Computed values

Compound; Space group; System; Theory; Remark; Surface energy γ [J/m^2]
Cd5S3Se2; R3m; (11-20) surface, 8.5 Å film; revPBE+D3; doubtful: it includes the strain energy of another functional's geometry; 0.51